Simulation summary

Compound, Space group, Case, Functional, Remark, Result, lab value
Ag3CuIn2, Pm, -, PBEsol+D3(BJ), doubtful: it includes the strain energy of another functional's geometry, heat of formation 0.0 eV/atom, -
ordered In0.75Al0.25As0.5Sb0.5, Cmm2, uniaxial strain ∥ [010]: +1%, BEEF-vdW, "doubtful: differences from other cells or methods may come from unequal k-meshes, smearings or other settings; without LO-TO splitting", ω_max(Γ) 288 cm^-1, -
Na3In3SeS5, P31m, -, DFT-PBEsol, without LO-TO splitting, ω_max(Γ) 275 cm^-1, -
ordered In0.6Ga0.4P0.8As0.2, Imm2, -, DFT-r2SCAN, -, mean atomic volume 24 Å^3/atom, -
SrNi2Cd, R-3m, -, DFT-PBEsol, doubtful, average band velocity magnitude at E_F 4.753 10⁵ m/s, -
MgCd2Se3, Cmc21, -, DFT-PBEsol, -, heat of formation -0.8 eV/atom, -
RbK4AgO2Te, P4/mmm, -, DFT-r2SCAN, doubtful, average electron effective mass 1.18 mₑ, -
Au2Al, Fm-3m, -, DFT-r2SCAN, -, "near-Fermi-level density of states (DOS, window half-width ≈ 0.2 eV) 0.320 states/eV per atom; average band velocity magnitude at E_F 13.63 10⁵ m/s; orientationally averaged unscreened plasma frequency 9.348 eV; bulk resistivity × MFP, directional mean 7.832 10⁻¹⁶ Ω m²", -
Ta2Zr2GeSi, P4mm, -, DFT-PBEsol, -, "near-Fermi-level density of states (DOS, window half-width ≈ 0.2 eV) 0.645 states/eV per atom", -
AlBN2, Pmc21, at 6 GPa, DFT-r2SCAN, -, lowest Γ-point phonon frequency excluding acoustic modes (imaginary reported as negative) 264.4 cm^-1; directionally averaged lattice thermal conductivity κ_L at 300 K 82.43 W/mK; average lattice thermal conductivity of the isotopically pure crystal at 300 K 83.99 W/mK, -
Cd2CuInS4, I-42m, on the lattice of Mg2CuInS4, DFT-r2SCAN, -, avg. NN distance r_NN 2.349 angstrom; ⟨d⟩ from the Cd site to its 4 NNs 2.492 angstrom, -
LaO, Fddd, -, DFT-HSE06, -, calculated E_gap 0.0 eV, "LaO (NaCl type, Fm-3m): band gap 0 eV (metallic, no gap)"
RhAs2, P21/c, -, HSEsol, -, calculated E_gap 0.7 eV, "optical gap 1.15 eV (powder, 298 K, diffuse reflectance)"
Hf3ZrTi2N6, P-6m2, -, MACE-MPA-0 (machine-learned potential), -, heat of formation -1.7 eV/atom, -
Tl4SbBi3, P-43m, -, TASK, -, "near-Fermi-level density of states (DOS, window half-width ≈ 0.2 eV) 0.131 states/eV per atom", -
Mg2TiO4, Pbam, -, DFT-HSE06, -, mean atomic volume 10 Å^3/atom, -